Simulation summary

compound & symmetry & system & method & result \\
\hline
antifluorite Na2Se & Fm-3m & +3% biaxial strain in the (001) plane, other dimensions held & PBE+D3(BJ) & E$_{strain}$ 8.540 meV/atom; half-trace of the in-plane stress tensor (compression negative) 1.677 GPa \\
cassiterite (tin dioxide) & - & (001) plane strained biaxially by +1.5% & revPBE+D3(BJ) & E$_{strain}$ 4.187 meV/atom; half-trace of the in-plane stress tensor (compression negative) 3.482 GPa \\
cubic lithium sulfide & - & +1.5% [110]/[001] shear strain & PET-OMAD-S (machine-learned potential) & E$_{strain}$ 0.318 meV/atom; shear stress 0.463 GPa \\
2H-SiC & P63mc & +2.4% uniaxial strain along [0001] & DFT-LDA & E$_{strain}$ 9.987 meV/atom; longitudinal stress in uniaxial tension (+) or compression (−) 13.05 GPa \\
AlBNP & P3m1 & (0001) plane strained biaxially by +2.4% & PW91 & E$_{strain}$ 16.58 meV/atom; half-trace of the in-plane stress tensor (compression negative) 8.950 GPa \\
Ag$_2$Na & Fd$\bar{3}$m & (001) plane strained biaxially by +1% & MACE-MPA-0 (machine-learned potential) & E$_{strain}$ 0.771 meV/atom; half-trace of the in-plane stress tensor (compression negative) 0.553 GPa \\
normal spinel magnesium aluminate & - & (001) plane strained biaxially by -3% & rigid-ion Morse (force field) & E$_{strain}$ 11.95 meV/atom; half-trace of the in-plane stress tensor (compression negative) -7.109 GPa \\
zinc-blende ZnS & F$\bar{4}$3m & +3% biaxial strain in (001), no Poisson relaxation & Stillinger-Weber (force field) & E$_{strain}$ 16.61 meV/atom; half-trace of the in-plane stress tensor (compression negative) 4.347 GPa \\
AlNaSi & P4/nmm & +2% biaxial strain in (001), no Poisson relaxation & GGA-PBEsol & E$_{strain}$ 5.790 meV/atom; half-trace of the in-plane stress tensor (compression negative) 2.170 GPa \\
antifluorite potassium telluride & - & +1% strain applied along the [001] axis & r2SCAN meta-GGA & E$_{strain}$ 0.243 meV/atom; longitudinal stress in uniaxial tension (+) or compression (−) 0.189 GPa \\
Si2GeSn & P-4m2 & +2% biaxial strain in the (001) plane & DFT-LDA & E$_{strain}$ 7.030 meV/atom; half-trace of the in-plane stress tensor (compression negative) 2.323 GPa \\
w-aluminum nitride & - & +2.4% biaxial strain in (0001), no Poisson relaxation & PET-OMAD-S (machine-learned potential) & E$_{strain}$ 17.81 meV/atom; half-trace of the in-plane stress tensor (compression negative) 10.84 GPa \\